Simulation summary

When bis(ethylcyclopentadienyl)ruthenium adsorbed on a full inhibitor layer of phenylphosphonic acid (bound by PhPO3H2 + OH* → PC6H6O3* + H2O; 3.4 per nm²) on a-SiO₂ with a surface OH coverage of 4.1 per nm² (1.45 nm² cell) is calculated with transition-state theory on rev-vdW-DF2//r2SCAN+rVV10 (remark: not checked against measurements; one patch of a glass that a learned potential made; the slab has a lower form; with estimated vibrations), the base-10 logarithm of the rate constant for desorption of the intact molecule in s⁻¹ at 150 °C is 12.3.